First-principles data

compound  space group  theory  density of states within about 0.4 eV of the Fermi energy [states/eV per atom]
Ag1 Cd1 Cu1  Cmcm, orthorhombic  DFT (PBE)  0.348